Calculated properties

*SiHF → *SiF + *H over Ir(100)
functional: harmonic transition-state theory on rev-vdW-DF2
remark: this method missed its lab check on barriers; the saddle is mainly another motion than the bond's breaking
log10 of the forward rate coefficient in s⁻¹ at 200 °C: 12.3
log10 of the forward rate coefficient in s⁻¹ at 300 °C: 12.3
log10 of the forward rate coefficient in s⁻¹ at 400 °C: 12.4
log10 k_b (s⁻¹ per site, unit coverages) at 300 °C: -1.8

reaction Ru(CH2CHCHCH2)(PhEt)* → Ru(cyclo[C(CH2CH2)CHCHCHCHCH])(CH2CHCHCH2)* + H* on Ru(10-15) precovered with 5.9 CO per nm², 1.69 nm² cell, PhEt: ethylbenzene
functional: harmonic transition-state theory on optB88-vdW//rev-vdW-DF2
remark: the same calculation in rev-vdW-DF2 missed its lab check on clean surfaces' barriers; an adsorbed state may be short-lived; may be too fast, as any rise to the separated fragments isn't counted
log10 of the forward rate coefficient in s⁻¹ at 200 °C: -0.4
log10 of the forward rate coefficient in s⁻¹ at 300 °C: 1.7
log10 of the forward rate coefficient in s⁻¹ at 400 °C: 3.2

reaction N2H4* → 2 NH2* on Rh(111) precovered with 1.9 (EtCp) per nm², 1.57 nm² cell
functional: harmonic transition-state theory on rev-vdW-DF2
remark: this method missed its lab check on clean surfaces' barriers
log10 of the forward rate coefficient in s⁻¹ at 200 °C: 8.3
log10 of the forward rate coefficient in s⁻¹ at 300 °C: 8.9
log10 of the forward rate coefficient in s⁻¹ at 400 °C: 9.4
log10 k_b (s⁻¹ per site, unit coverages) at 300 °C: -1.5

reaction MoH2(EtCp)2* → MoH2(EtCp)* + (EtCp)* on Mo(110) precovered with 1.7 (EtCp) per nm², 1.75 nm² cell
functional: harmonic transition-state theory on rev-vdW-DF2
remark: this method missed its lab check on clean surfaces' barriers; an adsorbate's ring lies on the surface, and has nearly left its metal; only an estimate, as no saddle converged; may be too fast, as any rise to the separated fragments isn't counted
log10 of the forward rate coefficient in s⁻¹ at 200 °C: 4.2
log10 of the forward rate coefficient in s⁻¹ at 300 °C: 5.6
log10 of the forward rate coefficient in s⁻¹ at 400 °C: 6.7